First-principles data

Calculations on AuSn2P [R-3m] with r²SCAN yield a modulus of rigidity of 38 GPa and an elastic modulus (E) of 98 GPa. Calculations on Fe5Rh3 [Im-3m] with r²SCAN yield a modulus of rigidity of 105 GPa and an elastic modulus (E) of 269 GPa. With r²SCAN, we obtain for LiSrP [P63/mmc] a modulus of rigidity of 40 GPa and an elastic modulus (E) of 93 GPa. Calculations on monoclinic PdSe2 with r²SCAN yield a modulus of rigidity of 31 GPa and an elastic modulus (E) of 79 GPa.